First-principles data

As measured, V3Ni (Pm-3n) has a = 4.708 Å (A15). According to r²SCAN, V₃Ni (space group Pm3̄n) has an a-axis lattice constant of 4.641 angstrom, a mass density of 7.027 g/cm3, an average nearest-neighbor distance of 2.389 angstrom, a minimum distance from Ni to its nearest neighbors of 2.594 angstrom and a d_max from Ni to its first coordination shell of 2.594 angstrom.
At the PBEsol+DMFT level, Fe₆GaTl (space group P4/mmm) (+1.5% isotropic strain within the (001) plane) shows a calculated bandgap energy of 0.00 eV.
According to HSE06, LuCu₂Al₃ (space group P6/mmm) (remark: doubtful: it includes the strain energy of another functional's geometry) has an E_f of -0.42 eV per atom.
At the HSE06 level, Ba₂FeH₆ (space group Fm3̄m) shows a volume of 13.3 Å³ per atom.